Computed values

Compound  Space group  Functional  Result
RbKNaBi  P6₃mc  rSCAN  formation energy from the elements -0.49 eV atom⁻¹
NbIrCoCu  F4̄3m  vdW-DF2  density of states N(E) averaged over approximately E_F ± 0.2 eV 0.368 states/eV per atom; mean carrier speed at the Fermi energy 3.213 10⁵ m/s